How well do first-principles methods describe V3Hg (Pm-3n)?

Lattice constant a
- calculated, DFT (PBEsol): 4.877 Å
- measured: 4.94 Å (A15)